[GGA-PBEsol] Rh2ZnPtBi8 in I4/mmm: density of states within about 0.4 eV of the Fermi energy = 0.365 states/eV per atom, polycrystalline shear modulus in the Voigt-Reuss-Hill approximation = 25.64 GPa, aggregate Young's modulus Y (VRH) = 69.92 GPa, single-crystal elastic constant C11 = 143.1 GPa, single-crystal elastic constant C12 = 59.43 GPa, single-crystal elastic constant C13 = 55.81 GPa
[MS1] Fe6CoNi5 in P2/m, at 9 GPa: density of states within about 0.4 eV of the Fermi energy = 0.677 states/eV per atom, spin polarization near the Fermi level = -39.18 %, highest spin moment of any atom = 2.704 μ_B
[optPBE-vdW] Ba4BiO6 in R-3c, -2.4% biaxial strain in the (10-10) plane: density of states within about 0.4 eV of the Fermi energy = 0.236 states/eV per atom
[GGA-PBEsol] tetragonal Mn2ZnGa in I4/mmm: density of states within about 0.4 eV of the Fermi energy = 0.859 states/eV per atom, polycrystalline shear modulus in the Voigt-Reuss-Hill approximation = 41.73 GPa, aggregate Young's modulus Y (VRH) = 113.6 GPa, highest zone-center phonon frequency of the computed cell = 282.9 cm^-1, highest spin moment of any atom = 2.250 μ_B, Poisson's ratio (Voigt–Reuss–Hill average) = 0.361